Calculations on a Sc_Y center in Y2NbIr3 (#194) (on 1 of 12 sublattice sites) with DFT (PBEsol) yield an a of 5.538 angstrom, a length of lattice vector c of 8.229 angstrom, a ⟨d⟩ from the doped site to its 16 NNs of 3.160 angstrom and a relative change in volume per atom of -0.548 %.
As measured, SrAl (phase not stated) has a density of 2.782 g/cm³ (X-ray density). Calculations on SrAl (#166) with DFT (r2SCAN) yield an a of 4.505 angstrom, a length of lattice vector c of 25.39 angstrom, a mass density of 2.559 g/cm3, an average nearest-neighbour interatomic distance of 3.026 angstrom and a separation of the closest pair of atoms of 2.601 angstrom.
In the lab, NbSe2 (R3m) shows a = 3.45, c = 18.88 Å (3R, phase reported at Nb excess x about 0.11). With r2SCAN+D3(BJ), we obtain for 3R-NbSe2 an a of 3.457 angstrom and a length of lattice vector c of 19.15 angstrom.
With DFT (r2SCAN), we obtain for an As_Si center in Ta2Ni2GeSi (#26) (on 1 of 4 sublattice sites) an a of 3.702 angstrom, a lattice parameter b of 7.113 angstrom, a length of lattice vector c of 6.245 angstrom, a ⟨d⟩ from the doped site to its 9 NNs of 2.538 angstrom and a relative change in volume per atom of 0.652 %.
Calculations on O substituting for C (site 1 of 2) in TaNb2CN2 (P3m1) (1 in 8) with DFT (r2SCAN) yield an a of 2.997 angstrom, a length of lattice vector c of 16.64 angstrom, a ⟨d⟩ from the doped site to its 6 NNs of 2.249 angstrom and a relative change in volume per atom of -0.077 %.
With DFT (r2SCAN), we obtain for a Sc_Sr center in SrMgSi (#62) (on 1 of 16 sublattice sites) an a of 7.740 angstrom, a lattice parameter b of 4.564 angstrom, a length of lattice vector c of 8.497 angstrom, a ⟨d⟩ from the doped site to its 16 NNs of 3.501 angstrom and a relative change in volume per atom of -1.417 %.
With hybrid DFT (HSE06), we obtain for a Ge_Sb center in BaSrSbI (#160) (on 1 of 7 sublattice sites) an a of 4.970 angstrom, a length of lattice vector c of 24.14 angstrom, a ⟨d⟩ from the doped site to its 6 NNs of 3.278 angstrom and a relative change in volume per atom of -0.535 %.
With DFT (r2SCAN), we obtain for In substituting for Sc in LaSc2O4 (I41/amd) (1 in 8) an a of 6.668 angstrom, a length of lattice vector c of 9.263 angstrom, a ⟨d⟩ from the doped site to its 6 NNs of 2.870 angstrom and a relative change in volume per atom of 2.626 %.